{"compound": "hydrogen-terminated silicon (111) with one Si-H bond per top-layer atom", "system": "etch step (*Si)3Si(NH2) + HCl(g) → (*Si)2SiCl(NH2) + *SiH (HCl breaking the Si-Si back bond), 1.15 nm² surface cell", "method": "HSE06-D3(BJ)//r2SCAN+rVV10 with a ωB97M-V cluster correction", "remark": "not checked against measurements", "pre-reaction adsorption energy (negative = favorable) [eV]": -0.26, "product energy relative to the separated reactants [eV]": -0.05}
{"compound": "SiO₂(101) surface in the α-cristobalite phase with a silanol number of 4.9 OH/nm² (single silanols)", "system": "etch step (*O)GeF3 + H2O(g) → *OH + GeF3(OH)(g) (H2O breaking the last Ge-O back bond; once the site has reacted with 2 HF; Ge in place of the reacting Si atom; the site also has a dative bond to *OH), 1.63 nm² surface cell", "method": "HSE06-D3(BJ)//r2SCAN+rVV10 with a CCSD(T) cluster correction", "remark": "not checked against measurements", "pre-reaction adsorption energy (negative = favorable) [eV]": -0.71, "ΔE_rxn with reactants and products at infinite separation [eV]": 0.23, "relative energy of the adsorbed product state (separated reactants = 0) [eV]": -0.62, "desorption energy of the gas-phase product [eV]": 0.85}